DFT results

the aqueous reaction H3PO4 + Si(OH)2(NHSiH3)(OP(O)(OH)2) → SiH3(NH2) + Si(OH)2(OP(O)(OH)2)2, undissociated molecules at 1 mol/L in pure water, no explicit solvent by r2SCAN-D4/SMD//B3LYP-D4 (remark: checked against only a few measurements) → Gibbs free energy of reaction at 25 °C -48.9 kJ/mol
amorphous InGaZnO4 bearing 6.9 OH per nm², with adsorbed SiH3(NiPr2), molecular adsorption, coverage 0.86 nm⁻² by rev-vdW-DF2//r2SCAN+rVV10 (remark: not checked against measurements; one small patch, and a learned potential made the glass; the surface is metastable, as it has a lower form) → E_ads (negative for stable adsorption) -0.79 eV
single Au adatom on a pseudomorphic Au overlayer one atomic layer thick on Ru(0001) by transition-state theory on RPBE with r2SCAN+rVV10's prefactor (remark: not checked against measurements; the added element's arrangement is assumed; only a scale, as the barrier is under 3 kT) → per-path rate constant for hopping in the lowest-barrier direction at 25 °C 7.6e+10 s⁻¹, per-path rate constant for hopping in the lowest-barrier direction at 100 °C 1.3e+11 s⁻¹, per-path rate constant for hopping in the lowest-barrier direction at 250 °C 2.4e+11 s⁻¹, per-path rate constant for hopping in the lowest-barrier direction at 400 °C 3.3e+11 s⁻¹
Al(CH2CHCH2)I* → AlI* + CH2CHCH2* on Al/Ni-terminated NiAl(110) by harmonic transition-state theory on RPBE//rev-vdW-DF2 (remark: the saddle has no imaginary mode on a rigid slab) → log10 k_fwd (s⁻¹) at 200 °C 5.6, log10 k_fwd (s⁻¹) at 300 °C 6.6, log10 k_fwd (s⁻¹) at 400 °C 7.4, 300 °C reverse rate constant per site at unit coverages, log10(k/s⁻¹) 9.5
thermal Rh ALD on Rh(111) (Rh(COD)Cp/purge/NH3/purge/H2/purge), doses: 10 Pa for 2 s then 100 Pa for 10 s then 100 Pa for 10 s, with 5 s purges, cod: 1,5-cyclooctadiene by a mean-field microkinetic model on optB88-vdW//rev-vdW-DF2 (worse than guessing on published processes) (remark: this model missed its lab check; the model has no sink for the precursor's carbon, so any that stays limits growth; no growth of Rh, with solid C favoured; that may be false, as this functional puts deposition too far uphill) → net growth per cycle (GPC) of Rh at 200 °C 0.14 atoms/nm²
decomposition of the PO adsorbate to O and P adatoms on silicon-terminated CoSi2(111) by RPBE//rev-vdW-DF2 (remark: not checked against measurements) → ΔE_rxn (species adsorbed separately) 0.45 eV
wurtzite BeO, Co(i) by HSE06 → d_min(Co–O), q = +3 1.84 angstrom, d_min(Co–O), q = +1 1.91 angstrom, d_min(Co–O), q = 0 1.81 angstrom, d_min(Co–Be), q = -1 1.78 angstrom, d_min(Co–O), q = -2 1.82 angstrom, d_min(Co–Be), q = -3 1.83 angstrom
SiCl2 on the 2×1 reconstructed Si(100) surface terminated by one Cl per dimer atom, coverage 0.85 per nm², reacted: SiCl3 (with Cl from the surface, on Si) by r2SCAN+rVV10 (remark: not checked against measurements; other products may be lower) → E_ads for reactive adsorption from the gas phase (negative if exothermic) -1.68 eV
bare NiSi(010), in the setting Pnma, whose b is the shortest axis, C atom (bonded to 3 H and Al, and to Ni of the surface) of intact adsorbed AlMe2Cl, coverage 0.89 per nm² by RPBE ΔSCF on r2SCAN+rVV10 geometries (remark: its lab check passed, but had no case like this; the thin slab distorts; the surface is metastable, as it has a lower form; at best metastable, as a reacted form is lower) → BE(C 1s) relative to the Fermi edge with single-line experimental calibration 283.64 eV
non-crystalline Ga2O3, Ga atom (bonded to 5 O; 3.53 Å from the defect) at interstitial H (charge -1; as H on metal; nearest metals Ga at 1.7 Å, Ga at 1.8 Å, Ga at 2.6 Å, Ga at 3.2 Å and Ga at 3.4 Å) by r²SCAN (remark: not checked against measurements; a learned potential made the glass; usually not the lowest form at this charge; without the cell's charged background, about 0.2 eV higher per unit of positive charge; with the core hole its sign may differ) → initial-state Ga 1s binding energy relative to the average for gallium in the defect-free film -0.06 eV, ΔEB(Ga 1s, initial state) with respect to the same site in the defect-free cell -0.03 eV
cleavage of the TaCl4–CF3 bond in gas-phase Ta(CF3)Cl4 by r2SCAN-D4//ωB97X-D3(BJ) (remark: not checked against measurements) → dissociation energy at 0 K 2.11 eV
transition state 3 of the Si(OSiH3)2(OH)-OH + HF2⁻ reaction in water (Si–O scission pathway, cluster model of SiO2), 3 further explicit waters, etchant at 1 mol/L, associative path; at this point: Si-O breaks by B3LYP-D4/C-PCM → Si–O distance to the leaving group 2.176 angstrom, magnitude of the imaginary vibrational frequency 85 cm^-1
bcc Mo(110) / 7.1 Cl atoms per nm² / bcc W(110) junction, stacking listed from the bottom, up to 0.3% strain, close-packed rows aligned by RPBE (remark: the same calculation in r2SCAN missed its lab check; an idealized interface; a lower structure may exist) → W_sep at the weakest cut 0.79 J/m^2
inward diffusion of Cl at the Si-terminated NiSi2(111) surface, 2.0 Cl atoms/nm², from its most stable site on the surface to that up to 2.58 Å deep by BEEF-vdW on rescaled rev-vdW-DF2 geometries (remark: not checked against measurements; a lower route may have been missed; the saddle leads to a state with a displaced host atom) → overall activation energy (no ZPE) 5.94 eV
gas-phase reaction TiEt4 + NH3 → TiEt3(NH2) + C2H6 by CCSD(T)//PBE0-D3(BJ) (remark: not checked against measurements; the barrier from the reactants' complex may be much higher) → HTS − ΣH(separated reactants) at 298 K, one step 39.4 kJ/mol
amorphous Al2O3 with 7.2 F per nm², surface Al atom (bonded to F and 4 O, and to F of the adsorbate; 1.8 Å below the adsorbate-free surface's top heavy atom) beside intact adsorbed CHF3, coverage 0.90 per nm² by PBEsol ΔSCF on r2SCAN+rVV10 geometries (remark: its lab check passed, but had no case like this; one small patch, and a learned potential made the glass; the surface is metastable, as it has a lower form) → Al 2p3/2 binding energy shift relative to the substrate peak 0.91 eV
loss of one H atom from adsorbed CH2 to the surface, forming CH* and H*, on Al-terminated RuAl(100) by RPBE//rev-vdW-DF2 (remark: not checked against measurements) → ΔE_rxn (species adsorbed separately) 0.60 eV
bare (111) face of copper, RuO4 adsorbed on a full inhibitor layer of hexanethiol (bound by HexSH → C6H13S* + ½ H2; 6.1 per nm²), less one molecule per cell,, lateral cell area: 1.48 nm² by r2SCAN+rVV10 (remark: not checked against measurements) → energy change on adsorption of the intact molecule (negative if bound) -3.16 eV
a-In-Ga-O (cation ratio In:Ga = 1:1), O atom (bonded to 2 In and 1 Ga; 2.83 Å from the defect) at an O vacancy (charge 0; the missing O was bonded to 1 In and 2 Ga; nearest metals Ga at 1.5 Å, Ga at 1.6 Å, In at 2.3 Å, In at 3.5 Å and Ga at 3.6 Å) by HSE06 on r2SCAN geometries (remark: such values missed their lab check; a learned potential made the glass; includes a lasting rearrangement of the glass) → C_Q(¹⁷O) 6.08 MHz
D022 Al3Ti, (110)-oriented D0_22 single crystal, current direction [1-11], completely diffuse boundary scattering at the surfaces by r2SCAN + a Boltzmann size-effect model (remark: not checked against measurements; its bulk resistivity comes from a calculation that missed its lab check) → electrical resistivity as a 5 nm thin film at 295 K 19.3 uOhm cm, electrical resistivity as a 10 nm thin film at 295 K 14.9 uOhm cm, electrical resistivity as a 20 nm thin film at 295 K 12.5 uOhm cm
H-covered Si0.5Ge0.5(001)-2×1, strained to the lattice of Si (−2.0%), reaction Si3H8(g) + H* → SiH3* + Si2H6(g) (exchange with a surface group; the molecule's Si atom gives one of its own H atoms to the leaving group, and takes the surface's) at a surface Si atom, 2.36 nm² cell by HSE06-D3(BJ)//r2SCAN+rVV10 (remark: not checked against measurements; a higher saddle may lie on the way; one random arrangement of the alloy) → activation barrier from the adsorbed state 2.06 eV, apparent activation energy (TS relative to the separated reactants) 1.37 eV, reverse activation energy from the adsorbed products 2.01 eV, energetic span of the reaction path, desorption included (largest rise from any state to a later one) 2.06 eV
bare (110) face of tungsten, reaction [C4H10O3Si]H* + MoCl5 → [C4H10O3Si]MoCl4* + HCl at a full inhibitor layer of butyltrihydroxysilane (bound by Si(nBu)(OH)3 → SiC4H11O3* + ½ H2; 5.4 per nm²), lateral cell area: 1.48 nm² by optB88-vdW//r2SCAN+rVV10 (remark: not checked against measurements; from a constrained structure, not a true saddle) → apparent barrier (transition state vs. separated reactants) 0.69 eV
AlN(10-10), with one OH on each top Al and one H on each top N, after adsorbing 2.2 HF per nm², lateral cell area of 0.93 nm² by r2SCAN+rVV10 (remark: a rebuilt layer, which a real surface needn't reach; the starting surface has a lower form) → VBM of the upper half of the slab vs. vacuum -6.08 eV, conduction band minimum of the slab's upper half relative to vacuum -1.12 eV
hcp Os by r2SCAN + SOC (remark: not checked against measurements) → ρ₀λ product along a (constant mean free path approximation) 6.90 ×10⁻¹⁶ Ω m², resistivity–mean free path product for transport along c, constant-λ approximation 4.50 ×10⁻¹⁶ Ω m², direction-averaged ρ₀λ product (constant mean free path approximation) 5.86 ×10⁻¹⁶ Ω m²
a-In–Ga–Zn–O with cation ratio In:Ga:Zn = 10:1:1, In atom (neighbours O at 2.11, 2.14, 2.25, 2.34, 2.38 and 2.41 Å; nearest metal Ga at 3.17 Å; 5.49 Å from the defect) at an O vacancy (charge +1; the missing O was bonded to 3 In and 1 Zn; nearest metals In at 2.2 Å, In at 2.2 Å, Zn at 2.7 Å, In at 2.8 Å and Zn at 3.7 Å) by r²SCAN (remark: not checked against measurements; a learned potential made the glass; this method's Ga and In couplings were 30 to 70% too small in two measured radicals; the isotropic part lacks core polarization; this form is never the stable one in HSE06) → isotropic hyperfine constant A_iso of ¹¹⁵In 79.7 MHz, weakest principal hyperfine coupling to the indium-115 nucleus 78.9 MHz, A_mid(¹¹⁵In) (hyperfine principal value of intermediate magnitude) 79.0 MHz, principal hyperfine parameter Aii of ¹¹⁵In (largest in magnitude) 81.0 MHz
vacant O site near the boundary between non-crystalline Al2O3 and non-crystalline InGaZnO4, 5.1 Å into the amorphous Al2O3 from interface 2, total charge 0, reaction: the O vacancy + H2 → 2 H on its cations by r2SCAN+rVV10 (remark: one path at one site in one model; not checked against measurements) → initial-state energy relative to the isolated neutral site and gas-phase H2 0.68 eV, ΔETS vs. neutral site + H2(g) 1.26 eV, EFS relative to neutral site + H2(g) -0.38 eV
hydroxylated (101) surface of α-cristobalite SiO2, 4.9 OH nm⁻², all single silanols, reaction O-H* + SiH4 → O-SiH3* + H2 (first ligand exchange), 1.63 nm² slab cell by ωB97M-V//r2SCAN+rVV10 (remark: r2SCAN+rVV10 missed its lab check on barriers) → activation barrier from the adsorbed state 1.76 eV, apparent activation energy (TS relative to the separated reactants) 1.52 eV, reverse activation energy from the adsorbed products 2.46 eV, energetic span of the reaction path, desorption included (largest rise from any state to a later one) 1.76 eV
orthorhombic V2B3 in Cmcm by rev-vdW-DF2 → ω_max (no LO–TO splitting) 925 cm^-1, zero-point vibrational energy 0.094 eV per atom, S_vib at 298 K per mole of formula units 55.3 J/(mol K)
amorphous Si3N4 with 4.3 NH2 and 4.3 NH per 100 Å² of surface, reaction [C2H3O2]* + MoO2Cl2 → Cl* + [C2H3O2]MoO2Cl at a full inhibitor layer of acetic acid (bound by AcOH + NH2* → C2H3O2* + NH3; 4.3 per nm²), less one molecule per cell,, 1.16 nm² periodic slab, gas held at 10 Pa by transition-state theory on HSE06-D3(BJ)//r2SCAN+rVV10 (remark: not checked against measurements; from a constrained structure, not a true saddle; its edge-sharing tetrahedra may be unusually reactive; one patch of a glass that a learned potential made; the slab has a lower form; with estimated vibrations) → lg(k/s⁻¹) for the reaction starting from the adsorbed state, 400 °C -1.3
the aqueous cleavage of the Ge-Si bond of GeH(SiH3)F-SiH3 (a cluster model of SiGe) by OH⁻, 3 further explicit waters, etchant at 1 mol/L, associative path by ωB97M-V/SMD//B3LYP-D4 (remark: this method missed its lab check; no saddle was found, so a constrained structure stands in for it) → electronic energy of the second transition state relative to the separated reactants (Ge-O forms and Ge-Si breaks) 76.3 kJ/mol
substitutional Y_Al in the a-Al2O3-based stack between TiN(001) electrodes, O excess 5.2 nm⁻², 3.6 Å from the electrode's outer plane at interface 1, in the amorphous Al2O3, at a site bonded to 1 N + 5 O, 8.6×10¹³ per cm² by r²SCAN (remark: one site in one model; the defect moves or rebonds away from this site) → number of electrons transferred from the defect to the electrode (Bader) -0.14, d(Y–O), shortest bond of the Y atom 2.2 angstrom, Bader charge of the Y atom 2.29 e
e + SiCl2 → Cl + SiCl+ + 2e (dissociative ionization, gas phase) by PBE0-D3(BJ)//ωB97X-D3(BJ) (remark: not checked against measurements) → 0 K thermochemical threshold energy 11.85 eV